bare α-quartz SiO2(0001), closed by siloxane bridges, reaction HfCl4 → HfCl3* + Cl* (dissociative adsorption), 1.44 nm² slab cell | transition-state theory on rev-vdW-DF2//r2SCAN+rVV10 (remark: r2SCAN+rVV10 missed its lab check on barriers; a lower path may exist; may be largely strain; the saddle may be that of another motion) | lg(r/s⁻¹) per free surface site, gas → TS, 1 Torr, 100 °C -48.8 | lg(r/s⁻¹) per free surface site, gas → TS, 1 Torr, 200 °C -38.3 | lg(r/s⁻¹) per free surface site, gas → TS, 1 Torr, 300 °C -31.5 | lg(r/s⁻¹) per free surface site, gas → TS, 1 Torr, 400 °C -26.7 | log10(k/s⁻¹) from the adsorbed state at 100 °C -41.0 | log10(k/s⁻¹) from the adsorbed state at 200 °C -29.8
silicon (100)-(2×1) whose dimers each hold one OH and one hydrogen, with all OH on the same side of the row, etch step (*Si)2(*SiH)Si(OH) + HF(g) → (*Si)(*SiH)SiF(OH) + *SiH (HF breaking the Si-Si back bond), lateral cell area of 1.18 nm² | transition-state theory on rev-vdW-DF2//r2SCAN+rVV10 (remark: r2SCAN+rVV10 missed its lab check on barriers) | log10 of the pseudo-first-order rate constant in s⁻¹ per free site, from the gas at 1 Torr and 250 °C -6.1 | log10 of the pseudo-first-order rate constant in s⁻¹ per free site, from the gas at 1 Torr and 600 °C -2.3 | log10(k/s⁻¹) from the adsorbed state at 25 °C -13.7 | log10(k/s⁻¹) from the adsorbed state at 250 °C -2.1 | log10(k/s⁻¹) from the adsorbed state at 600 °C 4.0
Si0.5Ge0.5(100)-(2×1), with one Cl on each dimer atom, etch step Cl2(g) → Cl (held as an anion, near the surface but with no covalent bond to it) + Cl (on the site's own Ge and its neighbour Si), with the surface's Ge-Si (the named bond) parted (the first reaction of Cl2 near the Ge-Si dimer bond of (*Si)2(*SiCl)GeCl), at a site where one Si atom starts bonded to Cl at 2.04, Ge at 2.38, Ge at 2.39, Ge at 2.46 Å, 1.22 nm² cell | transition-state theory on HSE06-D3(BJ)//r2SCAN+rVV10 (remark: r2SCAN+rVV10 missed its lab check on barriers; another bond may react more easily; one random arrangement of the alloy) | log10 of the pseudo-first-order rate constant in s⁻¹ per free site, from the gas at 1 Torr and 25 °C -6.3 | log10 of the pseudo-first-order rate constant in s⁻¹ per free site, from the gas at 1 Torr and 250 °C -2.6 | log10 of the pseudo-first-order rate constant in s⁻¹ per free site, from the gas at 1 Torr and 600 °C -0.4 | log10(k/s⁻¹) from the adsorbed state at 25 °C 0.3 | log10(k/s⁻¹) from the adsorbed state at 250 °C 5.2